Computed values

| crystal | space group | system | theory | computed height of the onset of absorption above the band gap with spin-orbit coupling [eV] | spread of the onset of absorption between polarisations with spin-orbit coupling [eV] | absorption coefficient at 589 nm with spin-orbit coupling [per μm] | limiting solar efficiency of a film 500 nm thick with spin-orbit coupling [%] | refractive index at 589 nm with spin-orbit coupling | birefringence at 589 nm with spin-orbit coupling |
|---|---|---|---|---|---|---|---|---|---|
| ThPbF8 | #2 | gap: HSE06, wavelength: 589, thickness: 500 | an independent-particle absorption spectrum with spin-orbit coupling (PBE, with HSE06's shift) | 0.08 | 0.14 | 0.00 | 0.0 | 1.71 | 0.025 |